Computed values

When the second transition state of attack by aqueous H₃PO₄ with H₃O⁺ on the SiO₂ model cluster Si(OSiH₃)(OH)F-OSiH₃ (Si–O cleavage pathway) (3 further explicit waters, etchant at 1 mol/L, its parts already together, associative path; at this point: H transfer) is calculated with B3LYP-D4/C-PCM, the length of the Si–O bond to the leaving group is 1.795 Å and the imaginary frequency magnitude is 407 cm^-1.
When site-exchange disorder in AlSc₂ (P6₃/mmc, No. 194) (direction-averaged, atomic motion neglected, long-range order 0.76, ordered limit 1, random limit 0) is calculated with LDA + Kubo-Greenwood on PBEsol geometries (remark: not checked against measurements), the ρ_res is 182 μΩ·cm.
We ran PBEsol ΔSCF on r2SCAN+rVV10 geometries on a surface Zn atom (bonded to 4 O, and to O of the adsorbate; 1.4 Å below the adsorbate-free surface's top heavy atom) beside reacted HCOOH (split into CHO2 (on Zn) and H (on O)) on hydroxylated wurtzite ZnO(10-10), with 3.0 terminal OH, 3.0 bridging OH and 3.0 H2O per nm² (coverage 0.75 per nm²) (remark: other products may be lower) and found that its Zn 2p3/2 chemical shift referenced to the substrate's own Zn 2p3/2 line is 0.43 eV.
We ran HSE06 on r2SCAN geometries on BAs (F-43m) at 3.12% C occupancy of the B site (1.1×10²¹ C atoms per cm³) (non-SOC calculation, ordered array of neutral impurities, host at its undoped r2SCAN lattice constants) (remark: this method missed its lab check) and found that its calculated doping-induced change in the separation of the host-like conduction and valence band edges is -0.068 eV.